Si dangling bond with two N and one O back bonds near the Si(001)/Si₄O₅N₂ interface, 4.1 Å into the amorphous Si4O5N2 from interface 1, total charge 0, reaction: Si-F + H2O → Si-OH + HF by r²SCAN+rVV10 (remark: one path at one site in one model; an end point may not be fully relaxed; the path dips below its end; the products have a lower arrangement; not checked against measurements) -> energy of the reaction end point, taking the isolated charge-neutral passivated site plus H₂O(g) as zero 0.38 eV